[r2SCAN] Ag4Sn (R-3m): density of states within about 0.2 eV of the Fermi level = 0.297 states/eV per atom, shear modulus (Hill average) = 25.35 GPa, Young's modulus (Hill average) = 69.07 GPa, elastic constant C11 = 127.8 GPa, elastic constant C12 = 63.55 GPa, elastic constant C13 = 60.25 GPa
[PBEsol] MoTa₃Co₇Cu (#156): density = 12.68 g/cm³, mean distance to the nearest neighbour = 2.454 Å, lattice constant a = 4.717 Å, lattice constant c = 7.580 Å, mean distance from the Mo site to its 16 nearest neighbours = 2.783 Å